α-cristobalite SiO2(101) surface with 4.9 single silanol groups per nm², Al atom (in C3H11AlNO3; bonded to H, O and N, and to O of the surface) of the adsorbed product of the step O-AlH2(NMe3)* + O3 → O-AlH(NMe3)(OOOH)* (earlier: AlH3(NMe3) binds at O-H and loses H as H2), at a coverage of 0.61/nm²; r²SCAN ΔSCF on r²SCAN+rVV10 geometries (remark: not checked against measurements; the product may have lower forms); core-level Al 2p3/2 binding-energy shift (relative to Al bonded to 3 H and N in gaseous AlH3(NMe3)): 1.51 eV; initial-state part of the Al 2p3/2 shift (relative to Al bonded to 3 H and N in gaseous AlH3(NMe3)): 2.02 eV; final-state (screening) part of the Al 2p3/2 shift (relative to Al bonded to 3 H and N in gaseous AlH3(NMe3)): -0.51 eV
hydroxylated α-Al2O3(0001), with 15.3 bridging OH per nm², Al atom (bonded to 3 C, and to O of the surface) of intact adsorbed Al(iBu)3, coverage 0.73 per nm²; r²SCAN ΔSCF on r²SCAN+rVV10 geometries (remark: not checked against measurements); core-level Al 2p3/2 binding-energy shift (relative to Al bonded to 3 C in gaseous Al(iBu)3): -2.00 eV; initial-state part of the Al 2p3/2 shift (relative to Al bonded to 3 C in gaseous Al(iBu)3): -1.08 eV; final-state (screening) part of the Al 2p3/2 shift (relative to Al bonded to 3 C in gaseous Al(iBu)3): -0.92 eV
clean p(2×2)-reconstructed Si0.5Ge0.5(100) surface with asymmetric dimers, Al atom (in C4H10AlO; bonded to O and C, and to Ge of the surface) of reacted AlMe2(OiPr) (split into C4H10AlO (on Ge and Si) and CH3 (on Si)), at a coverage of 0.82/nm²; r²SCAN ΔSCF on r²SCAN+rVV10 geometries (remark: not checked against measurements; one random arrangement of the alloy; other products may be lower); relative Al 2p3/2 binding energy (zero at Al bonded to O and 2 C in gas-phase Me2AlOiPr): -0.31 eV; initial-state part of the Al 2p3/2 shift (relative to Al bonded to O and 2 C in gaseous AlMe2(OiPr)): 2.44 eV; ΔEFS, final-state contribution to the Al 2p3/2 BE shift relative to Al bonded to O and 2 C in gaseous DMAI: -2.75 eV
AlN(10-10) with one NH2 on each surface Al atom and one H on each surface N atom, Al atom (bonded to 3 C, and to N of the surface) of intact adsorbed AlMe3, at a coverage of 1.08/nm²; PBEsol ΔSCF on r²SCAN+rVV10 geometries (remark: its lab check passed, but had no case like this); XPS chemical shift of Al 2p3/2 from the substrate component: -1.05 eV